Calculated properties

Crystal & System & Functional & Remark & Isotropic hfcc a(³¹P) [MHz] & b(³¹P) (A∥ = a + 2b) [MHz] \\
\hline
indium phosphide & native P interstitial (P$_{i}$), charge +2, spin 1/2, about C3v symmetry, nucleus: P with 3 P at 2.34 Å and 3 In at 2.91 Å, part of the defect and with the most spin & r²SCAN on HSE06 geometries & this charge is never the stable one; the isotropic part lacks core polarization & 536 & 177 \\
gallium phosphide & Ga vacancy defect (VGa), charge 0, spin 3/2, about Td symmetry, nucleus: P with 4 Ga at 2.36 to 2.38 Å, 3.9 Å from the atom with the most spin, mean of 12 alike & DD-PBE0 on HSE06 geometries & the isotropic part lacks core polarization & 10.2 & 5.57 \\